Calculations on monoclinic PbMoP2O8 (C2/c) with r²SCAN+U yield a mean local plus induced spin moment per Mo atom of 2 μ_B.
With r²SCAN, we obtain for monoclinic La2PdCu2 (C2/m) a reflection dip wavelength λ_dip of 480 nm and a reflectance R(λ_dip) of 42 %.
Calculations on trigonal Cs3RbNa2As2 (P3m1) with r²SCAN+rVV10 yield a mean Cs Bader volume of 42.4 Å3, a mean Rb Bader volume of 31.8 Å3, a mean Na Bader volume of 13.5 Å3 and a mean As Bader volume of 58.5 Å3.
Calculations on tetragonal ThMn12 (I-4m2) with r²SCAN yield a shear elastic modulus of 56.4 GPa, a Young's modulus E of 132 GPa, a Poisson's coefficient ν of 0.17, a density of 7.00 g/cm³, an incompressibility K of 67.4 GPa and an A^U of 0.40.